compound; space group; case; functional; electronic DOS in a window of about ±0.4 eV centered on the Fermi energy [states/eV per atom]
CoHf4P; No. 124; [001] axis strained by -2.25%, remaining dimensions unchanged; LAK; 0.835